Computed values

Ca4PbTe5 (I4/mmm), (100) surface, 9.0 Å film; PBEsol; electron affinity χ 3.28 eV
GaAlSb2 (I-42d), (110) surface, 17.4 Å film; MS0; electron affinity χ 4.00 eV
Fr2Se, slab model of the (110) surface, ≈15 Å thick, Fr → Cs substitution at the outermost Fr sites; r2SCAN; electron affinity χ 1.49 eV
TiSnS4 (P21/c), (001) face, 6.1 Å thin film; HISS (remark: doubtful: the cells may differ in a second way, such as a distortion that only some of them made, so their differences needn't come from the stated change); electron affinity χ 4.05 eV
ordered Rb0.5K0.5ZnP (P-3m1), (11-20) face, 8.1 Å thin film; r2SCAN+rVV10; electron affinity χ 2.07 eV
SrY2F8 (C2), (001) face, 15.4 Å thin film; HSE06; electron affinity χ 1.08 eV
KSmPdO3 (C2/m), (100) face, 6.3 Å thin film; PBEsol+U+D3(BJ)-ATM; electron affinity χ 2.38 eV
Zn2OS (I-42d), (110) surface, 7.0 Å film; r2SCAN; electron affinity χ 4.00 eV